{"formula": "ordered Au2Ga0.5Al0.5", "sg": "P4/mmm, tetragonal", "xc": "DFT-r2SCAN", "reflectivity (450 nm) [%]": 60, "reflectivity (550 nm) [%]": 68, "reflectivity (633 nm) [%]": 69, "reflectivity (650 nm) [%]": 69}
{"formula": "Mo3Rh2Ir3", "sg": "Immm, orthorhombic", "xc": "DFT-r2SCAN", "Fermi-level density of states [per eV per atom]": 0.68}
{"formula": "Na6OsO6", "sg": "R-3, rhombohedral", "xc": "DFT-r2SCAN", "hole eff. mass (ab plane) [m0]": 8.1, "hole effective mass along the c axis [m0]": 10}
{"formula": "Y5RhS4", "sg": "I4/mmm", "xc": "DFT-r2SCAN", "bulk modulus B [GPa]": 92}
{"formula": "Li8TaNb7O24", "sg": "R3", "xc": "DFT-r2SCAN", "me* [m0]": 2.50}
{"formula": "NiZn4", "sg": "I4/m, tetragonal", "xc": "DFT-r2SCAN", "unscreened Drude plasma frequency ħω_p [eV]": 6.43, "lowest unscreened intraband plasma energy over electric-field directions [eV]": 6.31, "energy of the lowest-lying plasmon [eV]": 13.41, "localised surface plasmon Q factor (−ε1/ε2) for 633 nm light": 0.29, "solar absorptivity of the opaque material [%]": 31, "visible transmittance T_vis at a film thickness of 10 nm [%]": 16}
{"formula": "Rb2Na4Be2O5", "sg": "P42/mnm, tetragonal", "xc": "DFT-r2SCAN", "Be NQCC (absolute value) [MHz]": 1.58, "highest-frequency Be NQR line [MHz]": 0.802}
{"formula": "CsCuSb2Cl8", "sg": "P-1, triclinic", "xc": "r2SCAN+rVV10", "E above hull [meV/atom]": 43, "cohesive energy of the solid [eV per atom]": 2.97, "theoretical density [g cm⁻³]": 3.38, "formation energy with SOC [eV per atom]": -1.215}